Calculated properties

TiAl3-type Pd3In (I4/mmm), Ir substituting for In, 1 in 8; optB86b-vdW (remark: doubtful: it includes the strain energy of another functional's geometry); substitutional energy 2.58 eV